DFT results

sapphire (Al2O3), Zn incorporated on the Al sublattice adjacent to Zr incorporated on the Al sublattice, charge -1, spin 1/2, about C1 symmetry, nucleus: Zr with 6 O at 1.96 to 2.23 Å, part of the defect and with the most spin
functional: r²SCAN on HSE06 geometries
remark: hardly checked against measurements for such a metal; the orbital term is left out, and may be large; the isotropic part lacks core polarization; in a test radical the isotropic part was over 25% off the all-electron value
⁹¹Zr anisotropic hyperfine coupling constant b (A∥ = a + 2b): 24.8 MHz

W (Im-3m, no. 229), randomly placed Ta atoms on W sites, 6.0 for every 100 atomic sites of the perfect crystal
functional: DFT-PBEsol
rms displacement u_rms of atoms from their lattice sites: 0.01 Å
ε₁,max over all cells, relative to the perfect crystal at equal volume, ±2 points: 0.1 %

hydroxylated (101) face of α-cristobalite SiO2 with 4.9 OH nm⁻² present as single silanols, band of the O-H stretch of OH bonded to Si (2 modes per cell) at the reacting site after the step O-SiMe3* + WF6 → O-WF5* + SiMe3F (earlier: SiMe3(NMe2) binds at O-H and loses NMe2 as HNMe2), simulation cell of 1.6 nm²
functional: r²SCAN+rVV10
remark: not checked against measurements; the product may have lower forms
infrared intensity I⊥ (per cell, field perpendicular to the surface plane): 62 km/mol

gas-phase ligand exchange CpMo(CO)2(allyl) + SiH2Cl2 → CpMo(CO)2H + SiHCl2CH2CHCH2
functional: ωB97X-D3(BJ)
r_Mo–H (new bond in product 1): 1.67 Å
Mayer bond order between the newly bonded Mo and H atoms in the first product: 0.80
q_Mo (Hirshfeld, product 1): 0.36 e
Si–C internuclear separation for the new bond in the second-listed product: 1.86 Å
Mayer bond order (MBO) of the newly formed Si–C bond in the second product: 1.08
q_Hirshfeld(Si) in product 2: 0.36 e

amorphous Ga-Zn oxide (Ga:Zn = 2:1), Ga atom (neighbours O at 1.85, 1.94, 1.95, 1.96 and 1.98 Å; nearest metal Ga at 3.09 Å; 4.43 Å from the defect) at an O vacancy (charge +1; the missing O was bonded to 2 Ga and 1 Zn; nearest metals Ga at 1.7 Å, Zn at 2.3 Å, Ga at 3.1 Å, Ga at 3.3 Å and Ga at 3.4 Å)
functional: LAK on r²SCAN geometries
remark: a learned potential made the glass; it may ionize in a larger cell; this form is never the stable one in HSE06
integrated s spin density within the atom's PAW sphere: 0.002 electrons
p-projected spin density integrated over the atomic PAW sphere: 0.000 electrons
spin-up minus spin-down d occupation in the atom's PAW sphere: 0.000 electrons

the gas-phase oxygen transfer Rh(CH2CHCH2)(CO)2 + N2O → RhO(CH2CHCH2)(CO)2 + N2
functional: transition-state theory with Eckart tunneling on r²SCAN-D4//ωB97X-D3(BJ)
remark: the same calculation in ωB97M-V missed its lab check on rates; part of the path wasn't followed, so the barrier may be higher; a far lower saddle may exist
common logarithm of the high-pressure limiting rate coefficient in cm³ molecule⁻¹ s⁻¹ at 100 °C: -36.5
common logarithm of the high-pressure limiting rate coefficient in cm³ molecule⁻¹ s⁻¹ at 200 °C: -31.5
common logarithm of the high-pressure limiting rate coefficient in cm³ molecule⁻¹ s⁻¹ at 300 °C: -28.2
common logarithm of the high-pressure limiting rate coefficient in cm³ molecule⁻¹ s⁻¹ at 400 °C: -25.9

reaction Rh(hfac)(CO)2* → Rh(CO)2* + hfac* on Rh(111) precovered with 2.5 I per nm², 1.57 nm² cell, hfac: hexafluoroacetylacetonate
functional: RPBE//rev-vdW-DF2
remark: the barrier may be too high, as the path starts above the reactants' lowest state
ETS relative to the gas-phase reactant: 0.88 eV

wurtzite GaN, Li incorporated on the Ga sublattice adjacent to Sn incorporated on the Ga sublattice, charge 0, spin 1/2, about C1 symmetry, nucleus: Ga with 4 N at 1.92 to 1.95 Å, 1.95 Å from the atom with the most spin
functional: DFT-HSE06
remark: the isotropic part lacks core polarization
smallest-magnitude principal value of the ⁶⁹Ga hyperfine tensor: -88.8 MHz
⁶⁹Ga A-tensor eigenvalue of intermediate magnitude: -95.2 MHz
⁶⁹Ga A-tensor eigenvalue of largest magnitude: -97.8 MHz

diffusion of the interstitial O in bulk fluorite CoSi2
functional: DFT-r2SCAN
remark: not checked against measurements
migration energy: 1.15 eV

monoclinic HfO2 (P21/c, no. 14), La incorporated on the Hf sublattice adjacent to Zr incorporated on the Hf sublattice, charge +1, spin 1, about C1 symmetry, nucleus: Hf with 7 O at 2.02 to 2.45 Å, 5.06 Å from the atom with the most spin
functional: DFT-HSE06
remark: the isotropic part lacks core polarization
A_iso(¹⁷⁷Hf): -11.5 MHz
¹⁷⁷Hf anisotropic hyperfine parameter b (A∥ = a + 2b): -0.50 MHz

a Ge dangling bond (backed by three Si) near the interface of SiO2 on relaxed Si0.75Ge0.25(001), 0.5 Å into the Si0.75Ge0.25 from interface 2, total charge 0, reaction: Ge• + HCl → Ge-Cl + H
functional: DFT-r2SCAN
remark: one path at one site in one model; the released atom ends up bonded, not free; not checked against measurements
initial-state energy on the reaction path, measured from the bare neutral dangling bond and isolated HCl: -0.02 eV
saddle-point energy relative to the neutral dangling bond and HCl at infinite separation: 0.81 eV
final-state energy, EFS, with the bare neutral dangling bond and HCl in the gas phase as the energy zero: 0.07 eV

PtAl2 (Fm-3m, no. 225), W incorporated on the Pt sublattice
functional: optB86b-vdW on r²SCAN geometries
remark: not checked against measurements
dissolution energy of W with elemental bulk W and Pt as reference states: 4.82 eV

rutile TiO2 (P42/mnm, no. 136), Fe incorporated on the Ti sublattice, total magnetic moment 5 μB for q = -1 and 4 μB for q = -2
functional: DD-r²SCAN + one-dimensional multiphonon theory with HSE06 coupling
remark: depends on the cell's size; from an extrapolated curve; such values missed their lab check badly, and real capture can be far faster
electron-capture cross section of the -1 charge state at 300 K, direct multiphonon process: 4.9e-15 cm²

amorphous InGaZnO_x (In/Ga/Zn molar ratio 1/3/2), Zn atom (bonded to 4 O; to 5 O without the defect; 2.30 Å from the defect) at an O vacancy (charge +2; the missing O was bonded to 1 In, 1 Ga and 2 Zn; nearest metals Ga at 1.9 Å, Zn at 2.3 Å, Zn at 2.3 Å, In at 2.8 Å and Zn at 3.4 Å)
functional: HSE06 on r²SCAN geometries
remark: such values missed their lab check; a learned potential made the glass; the sign means little, as η is near 1
electric quadrupole interaction constant C_Q(⁶⁷Zn): -26.2 MHz

ZrSi2 (Cmcm, no. 63), vacancy-mediated migration of Pd, substitutional on the Zr site, bound to V_Zr, lattice parameters c < a < b
functional: RPBE on r²SCAN geometries
remark: not checked against measurements; activation energies built on it missed their lab check
Em along [100]: 3.29 eV
upper limit of the migration energy within the (010) plane: 3.56 eV
peak energy of the highest impurity–vacancy exchange step, measured from the most strongly bound impurity–vacancy pair: 3.29 eV

a-InGaO (In:Ga = 2:1), Ga atom (bonded to 5 O; 3.35 Å from the defect) at an O vacancy holding two H (charge 0; as two H on metals; the missing O was bonded to 2 In and 2 Ga; nearest metals Ga at 2.0 Å, Ga at 2.0 Å, In at 2.6 Å, In at 2.6 Å and Ga at 3.5 Å)
functional: DFT-r2SCAN
remark: not checked against measurements; a learned potential made the glass; with the core hole its sign may differ
ΔEB(Ga 1s, initial state) with respect to the pristine-film Ga average: -0.07 eV
ΔEB(Ga 1s, initial state) with respect to the same site in the defect-free cell: 0.01 eV

Fe_1 on Os(0001)
functional: DFT-PBEsol
remark: the same calculation in r2SCAN+rVV10 missed its lab check on barriers
Ed (hopping, easiest direction): 0.346 eV

In2O3 (amorphous), In atom (with a share of the trapped electrons; neighbours O at 2.12, 2.17 and 2.19 Å; nearest metal In at 3.19 Å; 2.94 Å from the defect) at interstitial H (charge -1; as a hydroxyl; nearest metals In at 2.6 Å, In at 2.7 Å, In at 2.7 Å, In at 2.9 Å and In at 3.5 Å)
functional: HSE06 ΔSCF on r²SCAN geometries
remark: not checked against measurements; a learned potential made the glass; it may ionize in a larger cell; metals trap two of the electrons, and in HSE06 such forms are almost never as stable as charge +1; includes a lasting rearrangement of the glass; without the cell's charged background, about 0.2 eV higher per unit of positive charge
core-electron binding energy shift ΔCEBE of In 3d from the In mean in the defect-free film: -0.70 eV

an O vacancy with added 2 F near the interface of orthorhombic HfO2(100) on amorphous SiO2, 0.7 Å into the orthorhombic HfO2 from interface 1
functional: TASK
remark: one site in one model; shallow levels aren't counted; includes a wider rearrangement of the stack
stable charge q for EF at the VBM of orthorhombic HfO2: 2 e
q_stable at EF = E_CBM of orthorhombic HfO2: -2 e

clean diamond(001)-2×1, neutral Al atom on C's site, surface supercell of 1.01 nm²
functional: r²SCAN+rVV10
remark: includes a rearrangement of the surface; its electronic state is in doubt
Bader charge of the Al atom (in the third atomic layer (under a dimer row)): 2.44 e

SiH2OC(CH3)(CHC(CH3)(O))(ads) → SiHOC(CH3)(CHC(CH3)(O))(ads) + H(ads) on Pt(111)
functional: r²SCAN+rVV10//rev-vdW-DF2
remark: the same calculation in rev-vdW-DF2 missed its lab check; the saddle is mainly another motion than the bond's breaking
forward activation barrier from the adsorbed reactant: 0.07 eV

Ru(0001) with one hcp-bound O atom per four top-layer Ru atoms (2×2 periodicity), surface O atom (bonded to 3 Ru, and to Nb of the adsorbate; 0.1 Å above the adsorbate-free surface's top heavy atom) beside intact adsorbed NbCl5, adsorption density 0.99 nm⁻²
functional: RPBE ΔSCF on r²SCAN+rVV10 geometries
remark: its lab check passed, but had no case like this
EB(O 1s) (EF = 0, calibrated to one experimental line): 530.98 eV

product complex of the gas-phase protolysis MoO2(acac)2 + HCl → MoO2(acac)Cl + Hacac, singlet; Hacac: acetylacetone (enol), acac: acetylacetonate
functional: ωB97X-D3(BJ)
H-O bond distance (bond that forms during the reaction): 1.00 Å
Mayer bond order (MBO) of the H–O bond created during the reaction: 0.89

[Co(C2O4)(H2O)4]⁺(aq)/[Co(C2O4)(H2O)4](aq) half-cell, ligand, in any protonation state: oxalate
functional: r²SCAN-D4/SMD//B3LYP-D4 with 12 explicit outer waters
remark: the method's mean absolute error on like measurements is 0.30 V
standard half-cell reduction potential versus SHE: 0.77 V

Cu(111) surface, no adsorbates or surface termination groups, reaction NMe2* → MeN=CH2* + H* (ligand's decomposition on a metal; following HNMe2 → NMe2* + H), surface supercell of 0.88 nm²
functional: transition-state theory on rev-vdW-DF2//r²SCAN+rVV10
log₁₀ of the first-order rate constant for barrier crossing at 100 °C, in s⁻¹: 2.0
log₁₀ of the first-order rate constant for barrier crossing at 200 °C, in s⁻¹: 4.4
log₁₀ of the first-order rate constant for barrier crossing at 300 °C, in s⁻¹: 6.0
log₁₀ of the first-order rate constant for barrier crossing at 400 °C, in s⁻¹: 7.1

antipolar orthorhombic (Pbca) ZrO2 doped with 6.25 cat.% Er, charge-compensated by oxygen vacancies on 1.56% of the O sites, epitaxially strained to the (111) plane of the polar phase at +2% biaxial strain, in its own lowest-energy orientation, single Zr30Er2O63 SQS
functional: r²SCAN+rVV10
mean Bader charge on Er atoms: 2.21 e
mean Bader charge on Zr atoms: 2.69 e
mean Bader charge on O atoms: -1.35 e

amorphous InGaZnO_x (In/Ga/Zn molar ratio 2/1/2), O atom (bonded to 2 In and 2 Zn; 3.15 Å from the defect) at an O vacancy (charge +2; the missing O was bonded to 3 In; nearest metals In at 2.3 Å, In at 2.4 Å, In at 2.5 Å, Zn at 3.2 Å and In at 3.4 Å)
functional: LAK on r²SCAN geometries
remark: such values missed their lab check; a learned potential made the glass; includes a lasting rearrangement of the glass
electric quadrupole coupling constant C_Q of the O-17 nucleus: 2.10 MHz

Ru2Al3 (I4/mmm), interstitial S, under 1 bar each of H2S and H2, if no compound forms
functional: r²SCAN+rVV10 on rescaled r²SCAN geometries
remark: not checked against measurements
log₁₀ solubility of S (S/host atomic ratio) at 100 °C: -34.5
log₁₀ solubility of S (S/host atomic ratio) at 400 °C: -20.6
log₁₀ solubility of S (S/host atomic ratio) at 800 °C: -14.1

diamond (C), C interstitial adjacent to a C interstitial, charge -1, C1 symmetry, atom: the defect's C with the longer distance to its nearest C, with 3 C as neighbours
functional: DFT-r2SCAN
single-atom spring constant k_max along the stiffest direction with all other atoms clamped: 90.4 eV/Å²
intermediate principal value of the onsite force-constant tensor Φii (all other atoms clamped): 62.5 eV/Å²
on-site IFC (softest axis, other atoms fixed): 20.4 eV/Å²

gaseous NbCl5(PMe3)⁺, doublet, cation of: pentachloro(trimethylphosphine)niobium
functional: ωB97X-D3(BJ)
minimum center–ligand bond length r(Nb–Cl): 2.195 Å
longest Nb–Cl distance from the central atom to a ligand: 2.338 Å
Nb–P distance: 3.155 Å
minimum bond angle θ(Cl–Nb–Cl): 86 deg
largest chlorine–niobium–chlorine bond angle: 155 deg
minimum Cl-Nb-P angle: 66 deg

a-InZnO (In:Zn = 1:2), O atom (bonded to 3 In; 3.82 Å from the defect) at an O vacancy with one H 4.2 Å away (charge -1; as H on metal; the missing O was bonded to 2 In and 2 Zn; the metals nearest to the vacant site are In at 1.6 Å, Zn at 2.0 Å, Zn at 2.5 Å, In at 3.1 Å and Zn at 3.3 Å)
functional: DFT-r2SCAN
remark: such values missed their lab check; a learned potential made the glass; it may ionize in a larger cell; metals trap two of the electrons, and in HSE06 such forms are almost never as stable as charge +1; the sign means little, as η is near 1
electric quadrupole coupling constant C_Q of the O-17 nucleus: 3.42 MHz
electric field gradient asymmetry parameter: 0.95

Ge4Se3S (P-1, no. 2), Sb incorporated on the Ge sublattice, ordered alloy, site 2i, 1 × S + 2 × Se at ⟨d⟩ = 2.53 Å, defect-favouring growth conditions, Δμ(Sb) = 0 eV and Δμ(Ge) = 0 eV vs. the elements
functional: r²SCAN+rVV10 with HSE06 band edges
remark: not checked against measurements
defect formation energy of the +1 charge state for EF at the valence band edge: -0.26 eV
defect formation energy of the -1 charge state for EF at the valence band edge: 1.95 eV
defect formation energy at mid-gap: 0.47 eV